When an O atom (bonded to 2 Ga and 1 Zn; 2.57 Å from the defect) at an O vacancy holding two H (charge 0; as two H on metals; the missing O was bonded to 1 In, 1 Ga and 1 Zn; nearest metals Zn at 2.6 Å, In at 2.6 Å, Ga at 2.7 Å, Zn at 2.9 Å and Zn at 3.2 Å) in low-density amorphous InGaZnO₄ (5.53 g/cm³) is calculated with LAK on r²SCAN geometries (remark: such values missed their lab check; a learned potential made the glass), the quadrupole coupling C_Q of ¹⁷O is 4.96 MHz.
When an O atom (of a hydroxyl; neighbours In at 2.09 Å (which has 5 O), Zn at 2.21 Å (5 O), In at 2.24 Å (6 O); H at 1.005 Å; 1.0 Å from the defect) at interstitial H (charge +1; as a hydroxyl; nearest metals In at 2.5 Å, In at 2.7 Å, In at 2.7 Å, Zn at 2.8 Å and Zn at 2.9 Å) in amorphous In-Zn oxide (In:Zn = 1:1) is calculated with HSE06 on r²SCAN geometries (remark: such values missed their lab check; a learned potential made the glass; includes a lasting rearrangement of the glass; the sign means little, as η is near 1), the quadrupole coupling C_Q of ¹⁷O is 4.76 MHz and the field-gradient asymmetry η is 0.73.
When an O atom (bonded to 3 In; 3.44 Å from the defect) at interstitial H (charge +1; as a hydroxyl; nearest metals Ga at 2.4 Å, In at 2.6 Å, In at 2.9 Å, In at 3.1 Å and In at 3.3 Å) in amorphous 10:1:1 indium-gallium-zinc oxide is calculated with DFT (r2SCAN) (remark: such values missed their lab check; a learned potential made the glass; includes a lasting rearrangement of the glass), the quadrupole coupling C_Q of ¹⁷O is 5.33 MHz and the field-gradient asymmetry η is 0.26.
We ran DFT (r2SCAN) on an O atom (bonded to 2 In and 1 Zn; 3.81 Å from the defect) at an O vacancy (charge +2; the missing O was bonded to 2 In and 2 Zn; nearest metals Zn at 2.1 Å, In at 2.4 Å, In at 2.5 Å, Zn at 2.5 Å and In at 3.2 Å) in amorphous 3:1:2 indium-gallium-zinc oxide (remark: such values missed their lab check; a learned potential made the glass; the sign means little, as η is near 1) and found that its quadrupole coupling C_Q of ¹⁷O is -3.41 MHz and its field-gradient asymmetry η is 0.96.
When an O atom (bonded to 1 In and 2 Ga; 3.08 Å from the defect) at interstitial H (charge +1; as a hydroxyl; nearest metals Ga at 2.4 Å, Zn at 2.8 Å, In at 2.8 Å, In at 3.4 Å and In at 3.5 Å) in amorphous 2:3:1 indium-gallium-zinc oxide is calculated with LAK on r²SCAN geometries (remark: such values missed their lab check; a learned potential made the glass), the quadrupole coupling C_Q of ¹⁷O is 4.60 MHz.
When an O atom (of a hydroxyl; neighbours Ga at 1.95 Å (which has 4 O), Zn at 2.02 Å (4 O), Zn at 2.25 Å (5 O); H at 0.979 Å; 0.98 Å from the defect) at interstitial H (charge -1; as a hydroxyl; nearest metals Ga at 2.3 Å, Zn at 2.5 Å, Zn at 2.5 Å, Zn at 2.5 Å and Ga at 2.6 Å) in amorphous In-Ga-Zn oxide (In:Ga:Zn = 4:2:3) is calculated with HSE06 on r²SCAN geometries (remark: such values missed their lab check; a learned potential made the glass; it may ionize in a larger cell; metals trap two of the electrons, and in HSE06 such forms are almost never as stable as charge +1; the sign means little, as η is near 1), the quadrupole coupling C_Q of ¹⁷O is 4.75 MHz and the field-gradient asymmetry η is 0.81.
We ran DFT (r2SCAN) on an O atom (bonded to 1 Ga and 2 Zn; 3.33 Å from the defect) at an O vacancy holding one H (charge -1; as H on metal; the missing O was bonded to 1 In, 1 Ga and 1 Zn; nearest metals Zn at 1.5 Å, Ga at 1.6 Å, In at 2.4 Å, Ga at 3.1 Å and Zn at 3.3 Å) in amorphous In-Ga-Zn oxide (In:Ga:Zn = 1:3:2) (remark: such values missed their lab check; a learned potential made the glass; the structure isn't a minimum in HSE06; metals trap two of the electrons, and in HSE06 such forms are almost never as stable as charge +1) and found that its quadrupole coupling C_Q of ¹⁷O is 5.49 MHz and its field-gradient asymmetry η is 0.52.
When an O atom (bonded to 3 In; 3.98 Å from the defect) at interstitial H (charge +1; as a hydroxyl; nearest metals In at 2.7 Å, In at 2.7 Å, In at 2.8 Å, In at 3.1 Å and In at 3.3 Å) in In₂O₃ in the amorphous state is calculated with LAK on r²SCAN geometries (remark: such values missed their lab check; a learned potential made the glass; includes a lasting rearrangement of the glass), the quadrupole coupling C_Q of ¹⁷O is 4.08 MHz.
When an O atom (bonded to 1 In and 2 Zn; 2.77 Å from the defect) at interstitial H (charge -1; as H on metal; nearest metals Zn at 1.7 Å, In at 2.0 Å, Zn at 3.0 Å, In at 3.0 Å and Zn at 3.5 Å) in amorphous 2:1:3 indium-gallium-zinc oxide is calculated with HSE06 on r²SCAN geometries (remark: such values missed their lab check; a learned potential made the glass; usually not the lowest form at this charge), the quadrupole coupling C_Q of ¹⁷O is 5.63 MHz.
When an O atom (bonded to 3 In and 1 Ga; 3.25 Å from the defect) at an O vacancy holding two H (charge +2; as one H on metal and a hydroxyl; the missing O was bonded to 1 In, 1 Ga and 2 Zn; nearest metals Zn at 1.8 Å, Zn at 2.0 Å, Ga at 2.2 Å, In at 2.9 Å and Zn at 3.3 Å) in amorphous 2:1:2 indium-gallium-zinc oxide is calculated with DFT (r2SCAN) (remark: such values missed their lab check; a learned potential made the glass), the quadrupole coupling C_Q of ¹⁷O is 2.87 MHz and the field-gradient asymmetry η is 0.77.
When an O atom (bonded to 1 In and 3 Zn; 3.83 Å from the defect) at an O vacancy (charge 0; the missing O was bonded to 3 In and 1 Zn; nearest metals In at 2.0 Å, In at 2.0 Å, In at 2.7 Å, Zn at 2.7 Å and Zn at 2.9 Å) in amorphous ternary oxide containing indium and zinc in a mole ratio of 1 to 3 is calculated with LAK on r²SCAN geometries (remark: such values missed their lab check; a learned potential made the glass; it may ionize in a larger cell), the quadrupole coupling C_Q of ¹⁷O is -2.66 MHz.
When an O atom (bonded to 1 Ga and 3 Zn; 3.87 Å from the defect) at an O vacancy holding two H (charge +2; as one H on metal and a hydroxyl; the missing O was bonded to 3 Ga; nearest metals Ga at 1.6 Å, Ga at 2.0 Å, Ga at 2.7 Å, Ga at 3.4 Å and Ga at 3.4 Å) in amorphous ternary oxide containing gallium and zinc in a mole ratio of 2 to 1 is calculated with LAK on r²SCAN geometries (remark: such values missed their lab check; a learned potential made the glass; includes a lasting rearrangement of the glass), the quadrupole coupling C_Q of ¹⁷O is 4.38 MHz.
When an O atom (bonded to 1 In and 2 Ga; 3.99 Å from the defect) at interstitial H (charge -1; as H on metal; nearest metals Ga at 1.5 Å, Ga at 2.1 Å, In at 2.8 Å, Ga at 2.8 Å and In at 2.9 Å) in amorphous ternary oxide containing indium and gallium in a mole ratio of 1 to 2 is calculated with HSE06 on r²SCAN geometries (remark: such values missed their lab check; a learned potential made the glass; usually not the lowest form at this charge), the quadrupole coupling C_Q of ¹⁷O is -3.49 MHz.